Simulation summary

HfTe2 [P63mc], -2% biaxial strain in the (0001) plane by r2SCAN+rVV10 → frequency of the lowest Γ-point optical mode (negative values denote imaginary frequencies) 16.50 cm-1
YCu$_4$Zn$_2$ [I4/mmm, no. 139] by DFT-PBEsol → bulk modulus B 117 GPa
CuGeP$_2$ [I-42d, no. 122] by DFT-r2SCAN (remark: without LO-TO splitting) → top zone-centre optical mode 363 cm-1
Ga$_4$PAsSb$_2$ [R3m, no. 160], at a pressure of 4.5 GPa by DFT-HSE06 (remark: doubtful) → calculated E$_g$ 0.27 eV